Simulation summary

BaSbAs in P2₁/m, monoclinic, +0.5% uniaxial strain along [001] by DFT (PBEsol) (remark: doubtful) => density of states within about 0.2 eV of the Fermi level 0.320 states/eV per atom
In₃GaAs₃P in P4/mmm, tetragonal, +2.4% biaxial strain in the (001) plane by SCAN => density of states within about 0.2 eV of the Fermi level 0.560 states/eV per atom
RhGe in F4̄3m, cubic by r2SCAN meta-GGA => density of states within about 0.2 eV of the Fermi level 0.371 states/eV per atom, mean Fermi velocity 8.835 10⁵ m/s, energy relative to the Pnma structure 527.5 meV/atom
MnFeGe in Pmmn, orthorhombic, at 6 GPa by rev-vdW-DF2+SOC => density of states within about 0.2 eV of the Fermi level 0.622 states/eV per atom, largest spin moment on one atom 2.730 μB, largest orbital moment on one atom, in size 0.061 μB
URhAl in P-62m by optB88-vdW => density of states within about 0.2 eV of the Fermi level 1.589 states/eV per atom, spin polarisation near the Fermi level 48.34 %, largest spin moment on one atom 1.771 μB; vs lab value: ordered moment 0.94 μB (ZrNiAl type, for U, polarized neutron diffraction)
SnTe3 in P4/mmm by revTPSS (remark: doubtful) => density of states within about 0.2 eV of the Fermi level 0.515 states/eV per atom, mean Fermi velocity 9.424 10⁵ m/s
C15 ScNi₂ by r2SCAN+rVV10 => density of states within about 0.2 eV of the Fermi level 0.671 states/eV per atom
La₂Au₃Al₄Ge in P4̄m2, tetragonal, -3% uniaxial strain along [100] by vdW-DF-cx => density of states within about 0.2 eV of the Fermi level 0.387 states/eV per atom
Ta₂ZrS₂Se₄ in P3m1, trigonal by DFT-LDA => density of states within about 0.2 eV of the Fermi level 0.609 states/eV per atom
Nb₅MoCo₄ in P4/mmm, tetragonal, -0.5% biaxial strain in the (001) plane by TM => density of states within about 0.2 eV of the Fermi level 1.150 states/eV per atom
Ti₂ZnN in P6₃/mmc, hexagonal by BEEF-vdW => density of states within about 0.2 eV of the Fermi level 0.566 states/eV per atom
Zn₇Cu in Fmmm, orthorhombic, -4.5% biaxial strain in the (010) plane by DFT (PBEsol) (remark: doubtful: the k-mesh, or the interpolation on it, may be too coarse) => density of states within about 0.2 eV of the Fermi level 0.267 states/eV per atom
Ti₂Ag in I4/mmm, tetragonal, +0.75% uniaxial strain along [100] by DFT (PBEsol) => density of states within about 0.2 eV of the Fermi level 0.691 states/eV per atom, mean Fermi velocity 3.299 10⁵ m/s, energy relative to the unstrained cell 0.070 meV/atom, uniaxial stress, positive in tension 0.680 GPa
CoPt₅Zn₄ in P4/mmm, tetragonal by DFT (PBEsol) => density of states within about 0.2 eV of the Fermi level 0.446 states/eV per atom, spin polarisation near the Fermi level -41.25 %, largest spin moment on one atom 1.952 μB, magnetocrystalline anisotropy (positive for an easy axis) -0.193 meV/atom, magnetocrystalline anisotropy per volume (positive for an easy axis) -2.245 MJ/m³, orbital moment of the most magnetic element 0.076 μB
MoW₆Al in R3̄m, rhombohedral by HSE06 hybrid DFT => density of states within about 0.2 eV of the Fermi level 0.371 states/eV per atom, shear modulus (Hill average) 136.2 GPa, Young's modulus (Hill average) 353.9 GPa, elastic constant C11 490.0 GPa, elastic constant C12 213.6 GPa, elastic constant C13 180.9 GPa
CoAgSn₆ in R3̄, rhombohedral by HSE06 hybrid DFT => density of states within about 0.2 eV of the Fermi level 0.359 states/eV per atom